Simulation summary

We ran HISS on a Si dangling bond (backed by two C and one N) with added F near the interface of nitrided SiO2 on 4H-SiC(11-20) (0.7 Å into the 4H-SiC from interface 2) (remark: one site in one model; the site was built around H, so may be tight; a lower structure may be missing; not checked against measurements) and found that its passivation reaction energy (negative if exothermic) exchanging atoms with F2 molecules (Fermi level at mid-gap of 4H-SiC) is -5.97 eV and its passivation reaction energy (negative if exothermic) from HF, releasing 1/2 H2 (Fermi level at mid-gap of 4H-SiC) is -2.93 eV. When an interfacial N dangling bond backed by two Si and one Ga, with F added, in Si3N4 on the polar faces of GaN (depth 1.1 Å in a-Si3N4 from interface 1 with the Ga face (0001) of GaN) is calculated with hybrid DFT (HSE06) (remark: one site in one model; the site was built around H, so may be tight; a lower structure may be missing; the passivant doesn't stay bonded at the defect; the defect moves or rebonds away from this site; not checked against measurements), the passivation reaction energy (negative if exothermic) exchanging atoms with F2 molecules (Fermi level at mid-gap of GaN) is -1.31 eV and the passivation reaction energy (negative if exothermic) from HF, releasing 1/2 H2 (Fermi level at mid-gap of GaN) is 1.60 eV.